Simulation summary

Compound  Case  Method  Remark  Electron potential energy in vacuum outside the positive polar surface minus that outside the negative one [eV]
freestanding (111)-oriented Hf$_{0.5}$Zr$_{0.5}$O$_2$ thin film 5 cation layers thick, cut from the ferroelectric orthorhombic Pca2_1 phase  polar axis c, Hf and Zr in alternate planes, at -3% biaxial strain, with 1 × (OH⁻ added on the positive face and H⁺ added on the negative face) per 43 Å² cell  r2SCAN on r2SCAN+rVV10 geometries  not checked against measurements; sensitive to the arrangement of H  0.06